When orthorhombic SrRuO₃(010)/tetragonal FePt(001) is calculated with r2SCAN+rVV10, the work of interfacial separation is 4.61 J m⁻², the shortest film–substrate distance is 1.92 Å and the work function of SrRuO₃ minus that of FePt is 0.204 eV.

When MgI2 on ZrSe2 is calculated with r2SCAN+rVV10 with HSE06 band edges (remark: this method failed a lab check: barrier for holes), the VBM of ZrSe₂ relative to MgI₂ is 0.774 eV.

When a rhombohedral LiRhO₂(101̄4)/cubic NaCl(110) junction is calculated with r2SCAN+rVV10 with HSE06 band edges, the VBM of LiRhO₂ relative to NaCl is 2.52 eV and the CBM of LiRhO₂ relative to NaCl is -0.786 eV.

When tetragonal Zr₃GeO₈(001)/cubic K₂PtCl₆(100) is calculated with r2SCAN+rVV10, the work of interfacial separation is 0.264 J m⁻², the shortest film–substrate distance is 2.72 Å and the dipole potential step across the interface is 0.919 eV.

When Cr on GaSb(110) is calculated with r2SCAN with HSE06 band edges (remark: this method failed a lab check: a barrier's change between two contacts on one III–V crystal; this method failed a lab check: a barrier's change between two nitrides or other such compounds on Si or Ge), the electron injection barrier is 0.267 eV and the hole injection barrier is 0.271 eV.

We ran r2SCAN+rVV10 on Im-3m Na(110) on Fd-3m MgAl2O4(110) (remark: this method failed a lab check: work of separation) and found that its work of interfacial separation is 0.889 J m⁻².

We ran r2SCAN+rVV10 on cubic MgPd(100)/cubic Cu(100), coincidence cell 4 and found that its work of interfacial separation is 3.04 J m⁻², its shortest film–substrate distance is 2.37 Å and its work function of MgPd minus that of Cu is -0.174 eV.

We ran r2SCAN+rVV10 on tetragonal BaSrTi₂O₆(110) [perovskite (100)]/orthorhombic ZnSb(100), coincidence cell 2 and found that its work of interfacial separation is 0.439 J m⁻², its shortest film–substrate distance is 1.99 Å and its dipole potential step across the interface is -0.814 eV.

We ran r2SCAN+rVV10 on cubic AuZn(100)/cubic Cu(100), coincidence cell 4 and found that its work of interfacial separation is 2.89 J m⁻², its shortest film–substrate distance is 2.36 Å and its work function of AuZn minus that of Cu is -0.304 eV.

When a hexagonal BeO(101̄0)/monoclinic Ta₂O₅(110) junction is calculated with r2SCAN+rVV10 with HSE06 band edges, the VBM of BeO relative to Ta₂O₅ is -0.780 eV and the CBM of BeO relative to Ta₂O₅ is 4.13 eV.

We ran r2SCAN+rVV10 on cubic Pb(100)/orthorhombic Bi₂O₂S(021) (remark: this method failed a lab check: work of separation) and found that its work of interfacial separation is 0.487 J m⁻².

When orthorhombic CoB(110)/tetragonal Mo₂N(001) is calculated with r2SCAN+rVV10, the work of interfacial separation is 4.09 J m⁻², the shortest film–substrate distance is 1.55 Å and the work function of CoB minus that of Mo₂N is 1.52 eV.

We ran HSE06 with spin–orbit coupling on the interface of AlN with AlₓGa₁₋ₓN (x = 0.625), pseudomorphic on AlN(0001) (remark: this method failed a lab check: barrier for holes) and found that its VBM of AlN relative to Al₀.₆₂₅Ga₀.₃₇₅N is -0.300 eV.

We ran r2SCAN+rVV10 with HSE06 band edges on a tetragonal CaZnF₄(112)/tetragonal YVO₄(100) junction and found that its VBM of CaZnF₄ relative to YVO₄ is -2.12 eV and its CBM of CaZnF₄ relative to YVO₄ is 1.25 eV.

We ran r2SCAN+rVV10 with HSE06 band edges on a tetragonal HfO₂(001)/monoclinic MgV₂O₆(001) junction, coincidence cell 3 and found that its VBM of HfO₂ relative to MgV₂O₆ is 0.000367 eV and its CBM of HfO₂ relative to MgV₂O₆ is 2.32 eV.

When a cubic ZnSe(110)/cubic MgO(100) junction is calculated with r2SCAN+rVV10 with HSE06 band edges, the VBM of ZnSe relative to MgO is 0.491 eV and the CBM of ZnSe relative to MgO is -3.86 eV.

We ran r²SCAN on amorphous HfO₂ covered by La₃Si (remark: a learned potential made the glass) and found that its work function of the metal surface exposed by separating the interface is 2.69 eV.

When Sc₂O₃(110) covered by Ir(111) is calculated with r2SCAN+rVV10 with HSE06 band edges, the electron injection barrier is 2.74 eV.

When trigonal Ta₂C(011̄1)/monoclinic Y₂Si₂O₇(110) is calculated with r2SCAN+rVV10, the shortest film–substrate distance is 2.14 Å and the dipole potential step across the interface is 1.50 eV.

We ran r2SCAN+rVV10 with HSE06 band edges on cubic ZrO₂(111) with a cubic Pd(111) overlayer (remark: this method failed a lab check: a barrier's change between two metals on one substrate) and found that its electron injection barrier is 2.22 eV and its hole injection barrier is 2.77 eV.

When the CaI₂/MoTeSe vdW heterojunction is calculated with HSE06 with r2SCAN's spin-orbit shift, the computed E_g(MoTeSe) is 1.59 eV and the computed E_g(CaI₂) is 4.65 eV.

We ran r2SCAN+rVV10 with HSE06 band edges on HfSe2 on MoS2 and found that its CBM of HfSe₂ relative to MoS₂ is -0.578 eV.

When cubic LaRh₂(110)/cubic MgO(100) is calculated with r2SCAN+rVV10, the shortest film–substrate distance is 2.26 Å.

We ran r2SCAN+rVV10 with HSE06 band edges on a cubic GaAs(110)/hexagonal SrCuAs(101̄0) junction and found that its VBM of GaAs relative to SrCuAs is -0.922 eV and its CBM of GaAs relative to SrCuAs is -0.140 eV.